DFT results

According to r2SCAN+rVV10, a Se atom (bonded to 2 Ni and 2 Al of the surface) of reacted H2Se (split into Se (on Al and Ni) and 2 × H (on Ni)) on bare (110) face of NiAl (adsorption density 1.08 nm⁻²) (remark: other products may be lower) has a selenium–nickel bond distance to the surface of 2.41 angstrom, a selenium–aluminum bond distance to the surface of 2.54 angstrom and a height along the surface normal, measured from the adsorbate-free slab's topmost heavy atom of 1.6 angstrom.